When Zr4Sb2O13 (C2/c) is calculated with DFT-HSE06, the computed direct band gap is 3.87 eV and the computed electronic band gap E_g with SOC included is 3.87 eV.

We ran DFT-PBEsol on Be18Co2ScSi4Ti (I4/mcm) and found that its mean atomic volume is 10 A^3/atom.

We ran DFT-HSE06 on Lu3B5O12 (Pmna) and found that its computed direct band gap is 7.21 eV.

When AuBaTe3Y (Cmcm) is calculated with r2SCAN+rVV10, the ΔH_f is -1.5 eV/atom.

When Mg3N4Sc2 (P-3m1) is calculated with DFT-r2SCAN, the mean atomic volume is 12 A^3/atom.

We ran r2SCAN+rVV10 on IrTeF7 (C2) and found that its mean atomic volume is 13 A^3/atom.

When Ag2Cl7Sc (P4/mmm) is calculated with r2SCAN+rVV10, the net magnetic moment μ is 0.0 Bohr magnetons per atom.

We ran DFT-r2SCAN on AsMn13Pd7 (Imm2) (remark: the magnetic order is undecided) and found that its largest atomic magnetic moment is 3.99 Bohr magnetons, its net magnetization is 0.15 T, its unsigned degree of spin polarisation at E_F is 10 % and its E(lowest non-FM order) − E(FM) is -280.2 meV per magnetic atom.